| crystal | space group | system | method | remark | result |
|---|---|---|---|---|---|
| WMoN2 | P3m1 | ε_biax = +0.75% in the (0001) plane | DFT (r2SCAN) | - | density of states within about 0.4 eV of the Fermi level 0.380 states/eV per atom |
| Pd4GeSi | P-6 | ε_biax = -2.25% in the (0001) plane | DFT (r2SCAN) | - | density of states within about 0.4 eV of the Fermi level 0.214 states/eV per atom; energy relative to the unstrained cell 7.574 meV/atom; mean in-plane stress, positive in tension -3.984 GPa |
| TiMo3S8 | P-6m2 | ε_biax = -2% in the (0001) plane | DFT (PBE) | doubtful: the average over energy may be far from the value at the Fermi level itself, and can even change the other way | density of states within about 0.4 eV of the Fermi level 0.130 states/eV per atom |
| RuPtCu2Al8 | C222 | - | DFT (LDA) | - | density of states within about 0.4 eV of the Fermi level 0.422 states/eV per atom |
| Si3C2Ge | P3m1 | 3 GPa | LAK | - | density of states within about 0.4 eV of the Fermi level 0.189 states/eV per atom |
| Nb2WMoS8 | Pmm2 | - | DFT (r2SCAN) | - | density of states within about 0.4 eV of the Fermi level 0.353 states/eV per atom |
| TaNbSe5 | P2/m | - | DFT (PBEsol) | - | density of states within about 0.4 eV of the Fermi level 0.627 states/eV per atom |
| Al6N5As | Cm | - | DFT (PBEsol) | - | density of states within about 0.4 eV of the Fermi level 0.033 states/eV per atom |
| VCo2NiSi2 | Pmn2_1 | 4 GPa | DFT (PBEsol) | - | density of states within about 0.4 eV of the Fermi level 0.969 states/eV per atom |
| Cd5HgTe6 | C2/m | 4 GPa | revPBE | doubtful | density of states within about 0.4 eV of the Fermi level 0.288 states/eV per atom |
| Si2CGe | Pm | ε_biax = -1.5% in the (001) plane | DFT (r2SCAN) | - | density of states within about 0.4 eV of the Fermi level 0.115 states/eV per atom |
| Mo4SeTe7 | Pm | ε = +1% along [100], all other strain components zero | PBE+D3(BJ) | - | density of states within about 0.4 eV of the Fermi level 0.380 states/eV per atom; energy relative to the unstrained cell 0.921 meV/atom; uniaxial stress, positive in tension 1.438 GPa |